Simulation summary

| formula | symmetry | theory | remark | total magnetic moment per atom [Bohr magnetons per atom] |
|---|---|---|---|---|
| BiAgMgAcAs | P3m1 | r²SCAN+rVV10 | - | 0.00 |
| Cu2ZrGeO6 | P-1 | DFT-r2SCAN | - | 0.00 |
| SrCaAu2As2 | Pmma | DFT-r2SCAN | - | 0.00 |
| Ga2TaTe5 | P21/c | r²SCAN+rVV10 | - | 0.00 |
| ZrGe$_{7}$ | Cmcm | DFT-r2SCAN | - | 0.00 |
| Cu2HgRuSe4 | R-3m | r²SCAN+rVV10 | the magnetic order is undecided | 0.00 |
| bertrandite (Be$_{4}$Si$_{2}$O$_{9}$H$_{2}$) | - | DFT-r2SCAN | - | 0.00 |
| GeTaS4 | P3m1 | r²SCAN+rVV10 | the magnetic order is undecided | 0.12 |
| NiSi2O5 | P-1 | r²SCAN+U | - | 0.00 |
| Al$_{12}$Nb | Im$\bar{3}$ | DFT-r2SCAN | - | 0.00 |
| chlorine trifluoride (ClF$_{3}$) | Pnma | DFT-r2SCAN | - | 0.00 |
| barium titanium borate (BaTi(BO$_{3}$)$_{2}$) | R$\bar{3}$ | r²SCAN+rVV10 | - | 0.00 |
| Mg$_{3}$Sr$_{2}$S$_{5}$ | Cmcm | DFT-r2SCAN | - | 0.00 |
| Mg3HfO5 | Pmma | DFT-r2SCAN | - | 0.00 |
| TiNa$_{3}$CsSe$_{4}$ | P$\bar{4}$3m | HSEsol | - | 0.00 |
| CsAu | P-43n | DFT-r2SCAN | - | 0.00 |
| ZrWO4 | P2/c | DFT-r2SCAN | - | 0.00 |
| Sc$_{3}$SrAs$_{3}$ | R3m | DFT-r2SCAN | the magnetic order is undecided | 0.04 |
| MgCu$_{4}$O$_{3}$ | P$\bar{4}$2c | DFT-r2SCAN | - | 0.00 |
| Ge2Te3 | R-3m | rev-vdW-DF2 | - | 0.00 |
| Nb$_{2}$ScZnN$_{5}$ | P2/m | r²SCAN+rVV10 | - | 0.00 |
| GaGeCO$_{6}$ | P$\bar{1}$ | r²SCAN+rVV10 | the magnetic order is undecided | 0.06 |
| Ba2Sr2Mn2TaSbO11F | I41 | DFT-r2SCAN | - | 0.00 |
| SnRhFe$_{2}$Ti$_{2}$ | P$\bar{3}$m1 | DFT-r2SCAN | the magnetic order is undecided | 0.00 |